{"formula": "SnIn2Pd4Sb", "sg": "Pm", "xc": "DFT (PBEsol)", "formation energy from the elements [eV/atom]": -0.51}